First-principles data

## Ca4I5P in C2/m
r²SCAN results
magnetization M: 0.00 μB per atom

## B2Cr2Mg in I4/mmm
r²SCAN results
magnetization M: 0.00 μB per atom